Calculated properties

An In atom (bonded to 6 O; 3.70 Å from the defect) at an O vacancy holding one H (charge +1; as H on metal; the missing O was bonded to 4 In; nearest metals In at 2.3 Å, In at 2.4 Å, In at 2.5 Å, In at 2.6 Å and In at 3.5 Å) in amorphous In2O3 was studied in HSE06 on r2SCAN geometries (remark: such values missed their lab check, which had only other elements; a learned potential made the glass), where its quadrupole coupling C_Q of ¹¹⁵In equals -210 MHz. An In atom (bonded to 5 O; 2.69 Å from the defect) at interstitial H (charge +1; as a hydroxyl; nearest metals In at 2.5 Å, In at 2.6 Å, In at 2.7 Å, In at 2.8 Å and Zn at 2.9 Å) in amorphous oxide of In and Zn in the atomic ratio 5:1 was studied in LAK on r2SCAN geometries (remark: such values missed their lab check, which had only other elements; a learned potential made the glass), where its quadrupole coupling C_Q of ¹¹⁵In equals -274 MHz.